Ga2In2BAs5 in Cm by DFT-HSE06 => shortest bond length from In to its first coordination sphere 2.572 Å, distance from indium to the furthest atom in its first coordination sphere 2.635 Å
InB3P3As in Cm by DFT-r2SCAN => shortest bond length from In to its first coordination sphere 2.373 Å, distance from indium to the furthest atom in its first coordination sphere 2.440 Å
In3AsSb2 in Cm by DFT-PBEsol => shortest bond length from In to its first coordination sphere 2.810 Å, distance from indium to the furthest atom in its first coordination sphere 3.778 Å
InAl3STe5 in Cm by r2SCAN+rVV10 => shortest bond length from In to its first coordination sphere 2.737 Å, distance from indium to the furthest atom in its first coordination sphere 2.848 Å
ordered In0.5Ga0.5Bi in C2/m by DFT-r2SCAN => shortest bond length from In to its first coordination sphere 2.829 Å, distance from indium to the furthest atom in its first coordination sphere 3.887 Å
In4PdNi3Sr4 in Pm by DFT-r2SCAN => shortest bond length from In to its first coordination sphere 2.685 Å, distance from indium to the furthest atom in its first coordination sphere 2.894 Å
wolframite-type TaInO4 by DFT-r2SCAN => shortest bond length from In to its first coordination sphere 2.132 Å, distance from indium to the furthest atom in its first coordination sphere 2.234 Å
ordered In0.5Ga0.5P0.5As0.5 in Cm by DFT-r2SCAN => shortest bond length from In to its first coordination sphere 2.508 Å, distance from indium to the furthest atom in its first coordination sphere 2.634 Å
AlIn3Br12 in C2 by HSE06+D3 => shortest bond length from In to its first coordination sphere 2.677 Å, distance from indium to the furthest atom in its first coordination sphere 2.689 Å
In6S7 in P2_1/m by DFT-r2SCAN => shortest bond length from In to its first coordination sphere 2.532 Å, distance from indium to the furthest atom in its first coordination sphere 3.096 Å